{"formula": "one HF molecule on free-standing monolayer 1H-WSe2 with two Se vacancies, one in each face and as close as they can be", "case": "dissociated and chemisorbed", "xc": "r2SCAN+rVV10", "remark": "one such state, which may not be the lowest", "max. atomic displacement (sheet) [Å]": 0.25, "net spin moment [μ_B]": 0.00}
{"formula": "one CH4 molecule on free-standing pristine hexagonal bilayer SiO2", "case": "at the transition state for passing through", "xc": "r2SCAN+rVV10", "max. atomic displacement (sheet) [Å]": 0.17, "strain energy of the sheet [eV]": 0.36, "net spin moment [μ_B]": 0.00}
{"formula": "one N2 molecule on free-standing monolayer h-BN with a ten-atom hole (two fused rings) whose 8 rim atoms each carry one H", "case": "the relaxed defect's two sides differ, and one is called the upper, in its physisorption well on the way out below", "xc": "r2SCAN+rVV10", "max. atomic displacement (sheet) [Å]": 0.38, "net spin moment [μ_B]": 0.00}
{"formula": "single H2 molecule on a suspended graphene membrane with a nanopore left by one missing six-membered ring and 6 nitrogen atoms replacing the rim carbons", "case": "in its physisorption well", "xc": "r2SCAN+rVV10", "remark": "the molecule can also react with the sheet", "max. atomic displacement (sheet) [Å]": 0.00, "net spin moment [μ_B]": 0.00}